Computed values

| crystal | symmetry | method | enthalpy of formation [eV/atom] |
|---|---|---|---|
| RbLaZnTe3 | Cmcm | r2SCAN+rVV10 | -1.33 |
| Nb4SnC2P | P-6m2 | r²SCAN | -0.70 |